Simulation summary

bare Ir(111), ordered monolayer of the carboxylic acid C7H6O2 (R-COOH → RCOO* + ½ H2, R = phenyl), 3.93 molecules per nm², 2 per cell by r2SCAN+rVV10 on rev-vdW-DF2 geometries (remark: not checked against measurements) → work function of the uncoated surface 5.64 eV
bare Pt(111), ordered monolayer of the carboxylic acid C7HF5O2 (R-COOH → RCOO* + ½ H2, R = pentafluorophenyl), 3 molecules per nm², 1 per cell by optB88-vdW on rev-vdW-DF2 geometries (remark: not checked against measurements; noisy by about 0.05 eV) → work function of the uncoated surface 6.00 eV
pristine Al(111), ordered monolayer of the carboxylic acid C13H10O2 (R-COOH → RCOO* + ½ H2, R = biphenyl-4-yl), 4.84 molecules per square nanometre, with 2 in the computational cell by BEEF-vdW on rev-vdW-DF2 geometries (remark: not checked against measurements) → work function of the uncoated surface 4.27 eV